First-principles data

formula & case & functional & remark & result \\
\hline
bare NiAl(110) & surface Ni atom (bonded to 6 Al and 4 Ni, and to Cl of the adsorbate; 0.1 Å below the adsorbate-free surface's top heavy atom; one of 4 alike) beside reacted PCl3 (split into P (on Al and Ni) and 3 × Cl (on Al and Ni)), coverage 1.08 per nm² & PBEsol ΔSCF on r2SCAN+rVV10 geometries & its lab check passed, but had no case like this; other products may be lower & core-level Ni 2p3/2 binding energy (from the Fermi level, calibrated to one measured line) 852.50 eV; core-level Ni 2p3/2 binding-energy shift (relative to the substrate's own line) -0.37 eV \\
pristine NiSi(010) in the Pnma setting with b as the smallest lattice parameter & surface Ni atom (bonded to H and 5 Si, and to Si of the adsorbate; 0.2 Å above the adsorbate-free surface's top heavy atom) beside intact adsorbed trisilylamine, adsorbate coverage of 0.89 per nm² & PBEsol ΔSCF on r2SCAN+rVV10 geometries & its lab check passed, but had no case like this; the thin slab distorts; the surface is metastable, as it has a lower form; partly dissociated, with a bond stretched by over 18%; its calibration, in a metal, may not carry over; at best metastable, as a reacted form is lower & core-level Ni 2p3/2 binding energy (from the Fermi level, calibrated to one measured line) 853.15 eV \\